| Compound | Space group | System | Method | Remark | Result |
|---|---|---|---|---|---|
| Sn2Si5 | P1 | Ge substituting for Si (site 7 of 10), 1 in 20 | HSE06 | - | substitution energy -0.03 eV |
| Al2PN | Cm, No. 8 | - | PBEsol | - | mean electron effective mass 0.26 electron masses |
| MnAu12Ag3 | P4/mmm, No. 123 | neutral vacancy on the Au sublattice (site 2 of 5), 32-atom cell | r²SCAN+rVV10 | - | spin polarisation near the Fermi level -6.62 %; net spin moment of the cell 9.282 μB; largest spin moment on one atom 4.475 μB |
| HfTi2ZrO | P4/mmm, No. 123 | - | HSE12s | doubtful: it includes the strain energy of another functional's geometry | energy of mixing from Hf3ZrO and Ti3ZrO in the Pm-3m structure 13.02 meV/atom |
| MgC2 (magnesium dicarbide) | P42/mnm, No. 136 | Au dopant on a Mg site, 12.5% Au | LDA | doubtful | net spin moment of the cell 0.003 μB; largest spin moment on one atom 0.001 μB |
| RbMgBi | P4/nmm | Se substituting for Bi, 1 in 8 | r2SCAN | - | substitution energy -0.55 eV |
| Si2Se | - | neutral Si-on-Se antisite in a sheet, 24-atom cell | optPBE-vdW | - | ionization potential 5.08 eV |
| HfFeAl5 | P4/mmm, No. 123 | Co dopant on a Fe site, 1 in 4 | mBEEF | doubtful: it includes the strain energy of another functional's geometry | substitution energy -0.75 eV |